First-principles data

Q: What does PBE give for Sc$_{2}$YAlO$_{6}$ [R3]?
A: The volume is 11.8 Å³/atom.

Q: What does PET-MAD-S 1.6 (machine-learned potential) give for ScInGa$_{2}$O$_{6}$ [R3] ((0001)-plane biaxial strain: +0.75%)?
A: The volume is 10.9 Å³/atom.

Task: estimate the PBE result for TaOS [Cmmm] (under 4 GPa pressure).
Answer: volume 15.3 Å³/atom

Task: estimate the PBE result for WMo$_{7}$N$_{8}$ [Cm].
Answer: volume 10.1 Å³/atom

Task: estimate the PET-OMat-S (machine-learned potential) result for LiZnAsO4 [I-4].
Answer: volume 13.4 Å³/atom

Q: What does SevenNet-l3i5 (machine-learned potential) give for Fe$_{4}$O$_{3}$F$_{5}$ [Amm2] (uniaxial strain ∥ [010]: -2.25%)?
A: The volume is 11.6 Å³/atom.

Task: estimate the PBE+U result for Ba$_{2}$YFe$_{3}$O$_{7}$ [C2/m].
Answer: volume 14.3 Å³/atom

Q: What does PBEsol give for La2LuAlO6 [R-3]?
A: The volume is 12.7 Å³/atom.

Task: estimate the PBEsol result for PdCo$_{2}$Pt$_{3}$Ni$_{2}$ [P4mm].
Answer: volume 12.9 Å³/atom

Task: estimate the MACE-MPA-0 (machine-learned potential) result for SnSi4C [Cm] (-2.25% biaxial strain in the (010) plane).
Answer: volume 19.4 Å³/atom

Task: estimate the LDA result for HgZnTe$_{2}$ [P3m1].
Answer: volume 29.8 Å³/atom

Task: estimate the MACE-MPA-0 (machine-learned potential) result for SrFe$_{2}$HfO$_{6}$ [R3] ((0001)-plane biaxial strain: +1%).
Answer: volume 12.4 Å³/atom